WC run on orthorhombic MgLa2O4 [No. 64], (1 1 0) surface, film thickness 12.5 Å finished: calculated minimum direct band gap = 3.475 eV
HSEsol run on monoclinic CaSb2F12 [No. 5], two-dimensional (2D) nanosheet, thickness 1 layer finished: calculated minimum direct band gap = 7.467 eV
EV93 run on monoclinic In5Cl3I2 [No. 12], (0 1 0) surface, film thickness 4.8 Å finished: calculated minimum direct band gap = 2.818 eV
HISS run on tetragonal Ga5As3Sb2 [No. 119], (1 0 0) surface, film thickness 6.2 Å finished: calculated minimum direct band gap = 1.126 eV [measured: GaAs0.6Sb0.4 (alloy, F-43m): band gap 0.95 eV (298 K, E0 transition; flash-evaporated films and bulk samples, optical measurement)]
GGA-PBEsol run on orthorhombic Sr2HfTe4 [No. 55], (0 1 0) surface, film thickness 13.1 Å finished: calculated minimum direct band gap = 0.666 eV
rev-vdW-DF2 run on ScInAlN3 [C2/c] finished: calculated minimum direct band gap = 1.910 eV
HSE12 run on cubic RaPo [No. 225], (0 0 1) surface, film thickness 14.6 Å finished: calculated minimum direct band gap = 2.484 eV
GGA-PBEsol run on SrZrPdTe3 [P21/m], (010) surface, 4.1 Å film finished: calculated minimum direct band gap = 0.638 eV